First-principles data

At the r2SCAN+rVV10 level, triclinic C$_{14}$H$_{11}$N$_{3}$O$_{5}$ (P-1) shows an energy above hull of 419 meV/atom, a cohesive energy of 5.03 eV/atom and a density of 1.51 g/cm³.